Simulation summary

[DFT (r2SCAN)] CoSi2 (Fm-3m), free-standing 1.13 nm thick (110) film, 6 atomic layers, with 5 H atoms/nm² adsorbed in an ordered layer on the top face, 300 K, current along [1-10] (remark: not checked against measurements): conductance per unit width in the ballistic limit (Fermi energy shifted by -0.2 eV) = 8.23 G₀/nm, conductance per unit width in the ballistic limit (Fermi energy shifted by -0.1 eV) = 9.15 G₀/nm, conductance per unit width in the ballistic limit (Fermi energy shifted by +0.1 eV) = 9.89 G₀/nm, conductance per unit width in the ballistic limit (Fermi energy shifted by +0.2 eV) = 8.89 G₀/nm
[PBEsol + non-self-consistent spin-orbit coupling on rescaled r2SCAN geometries] Al3Os2 (I4/mmm), free-standing (110) nanofilm (thickness 1.32 nm), 6 atomic layers, 300 K, current along [1-10] (remark: not checked against measurements): width-normalised Sharvin conductance G_Sh/W = 8.39 G₀/nm, ballistic conductance per unit area = 0.493 ×10¹⁵ S/m², Sharvin conductance per unit area relative to the bulk value = 0.890, conductivity relative to bulk at the same constant relaxation time = 0.507
[PBEsol on rescaled r2SCAN geometries] TiSi2 (Cmcm), free-standing (110) nanofilm (thickness 1.82 nm), 32 atomic layers, both faces Si-terminated and cut 0.40 Å above the next Si layer, 300 K, current along [1-10] (remark: not checked against measurements): conductance per unit width in the ballistic limit (Fermi energy shifted by -0.2 eV) = 3.47 G₀/nm, conductance per unit width in the ballistic limit (Fermi energy shifted by -0.1 eV) = 3.58 G₀/nm, conductance per unit width in the ballistic limit (Fermi energy shifted by +0.1 eV) = 5.72 G₀/nm, conductance per unit width in the ballistic limit (Fermi energy shifted by +0.2 eV) = 6.09 G₀/nm
[RPBE on rescaled r2SCAN geometries] Ta2Si (I4/mcm), free-standing (101) nanofilm (thickness 0.39 nm), 6 atomic layers, both faces Ta-terminated and cut 0.34 Å above the next Si layer, 300 K, current along [010] (remark: not checked against measurements): width-normalised Sharvin conductance G_Sh/W = 3.42 G₀/nm, ballistic conductance per unit area = 0.671 ×10¹⁵ S/m², Sharvin conductance per unit area relative to the bulk value = 1.67, conductivity relative to bulk at the same constant relaxation time = 1.71
[DFT (PBEsol)] Co (P63/mmc), free-standing 1.1 nm thick (11-20) film, 9 atomic layers, 300 K, current along [1-100] (remark: not checked against measurements; a lower magnetic state may have been missed): width-normalised Sharvin conductance G_Sh/W = 10.8 G₀/nm, ballistic conductance per unit area = 0.761 ×10¹⁵ S/m², Sharvin conductance per unit area relative to the bulk value = 0.700, conductivity relative to bulk at the same constant relaxation time = 0.758, majority-spin ballistic conductance fraction G_maj/(G_maj + G_min) = 63 %
[DFT (r2SCAN)] HfSi2 (Cmcm), free-standing (001) nanofilm (thickness 0.73 nm), 4 atomic layers, 300 K, current along [1-10] (remark: not checked against measurements): width-normalised Sharvin conductance G_Sh/W = 4.77 G₀/nm, ballistic conductance per unit area = 0.508 ×10¹⁵ S/m², Sharvin conductance per unit area relative to the bulk value = 2.09, conductivity relative to bulk at the same constant relaxation time = 2.72
[PBEsol on rescaled r2SCAN geometries] TiAl (P4/mmm), free-standing 1.85 nm thick (111) film, indices of the four-atom cell, 8 atomic layers, 300 K, current along [11-2] (remark: not checked against measurements; a lower magnetic state may have been missed; functionals differ widely on its moments): conductance per unit width in the ballistic limit (Fermi energy shifted by -0.2 eV) = 12.2 G₀/nm, conductance per unit width in the ballistic limit (Fermi energy shifted by -0.1 eV) = 12.2 G₀/nm, conductance per unit width in the ballistic limit (Fermi energy shifted by +0.1 eV) = 11.8 G₀/nm, conductance per unit width in the ballistic limit (Fermi energy shifted by +0.2 eV) = 11.5 G₀/nm
[DFT (r2SCAN)] Ru2Al3 (I4/mmm), free-standing 0.87 nm thick (110) film, 4 atomic layers, 300 K, current along [1-1-1] (remark: not checked against measurements): conductance per unit width in the ballistic limit (Fermi energy shifted by -0.2 eV) = 4.94 G₀/nm, conductance per unit width in the ballistic limit (Fermi energy shifted by -0.1 eV) = 4.82 G₀/nm, conductance per unit width in the ballistic limit (Fermi energy shifted by +0.1 eV) = 4.81 G₀/nm, conductance per unit width in the ballistic limit (Fermi energy shifted by +0.2 eV) = 4.72 G₀/nm
[RPBE on rescaled r2SCAN geometries] Pt2Al3 (P-3m1), free-standing 1.06 nm thick (01-12) film, 15 atomic layers, 300 K, current along [2-1-10] (remark: not checked against measurements): width-normalised Sharvin conductance G_Sh/W = 6.63 G₀/nm, ballistic conductance per unit area = 0.480 ×10¹⁵ S/m², Sharvin conductance per unit area relative to the bulk value = 1.01, conductivity relative to bulk at the same constant relaxation time = 0.757
[PBEsol + non-self-consistent spin-orbit coupling on rescaled r2SCAN geometries] Re (P6_3/mmc), free-standing (0001) nanofilm (thickness 0.45 nm), 2 atomic layers, 300 K, current along [11-20] (remark: not checked against measurements): conductance per unit width in the ballistic limit (Fermi energy shifted by -0.2 eV) = 7.24 G₀/nm, conductance per unit width in the ballistic limit (Fermi energy shifted by -0.1 eV) = 7.05 G₀/nm, conductance per unit width in the ballistic limit (Fermi energy shifted by +0.1 eV) = 8.73 G₀/nm, conductance per unit width in the ballistic limit (Fermi energy shifted by +0.2 eV) = 8.01 G₀/nm
[RPBE on rescaled r2SCAN geometries] Ta2N (P-3m1), free-standing (0001) nanofilm (thickness 0.98 nm), 6 atomic layers, both faces Ta-terminated and cut 1.26 Å above the next N layer, 300 K, current along [11-20] (remark: not checked against measurements): conductance per unit width in the ballistic limit (Fermi energy shifted by -0.2 eV) = 10.6 G₀/nm, conductance per unit width in the ballistic limit (Fermi energy shifted by -0.1 eV) = 8.22 G₀/nm, conductance per unit width in the ballistic limit (Fermi energy shifted by +0.1 eV) = 7.80 G₀/nm, conductance per unit width in the ballistic limit (Fermi energy shifted by +0.2 eV) = 7.85 G₀/nm
[RPBE on rescaled r2SCAN geometries] TaP (I41md), free-standing 1.14 nm thick (001) film, 8 atomic layers, unlike faces with the top one Ta-terminated, with 9 Cl atoms/nm² adsorbed in an ordered layer on the top face, 300 K, current along the more conductive in-plane <100> axis (remark: not checked against measurements): width-normalised Sharvin conductance G_Sh/W = 6.71 G₀/nm, ballistic conductance per unit area = 0.453 ×10¹⁵ S/m², Sharvin conductance per unit area relative to the bulk value = 8.98, conductivity relative to bulk at the same constant relaxation time = 7.30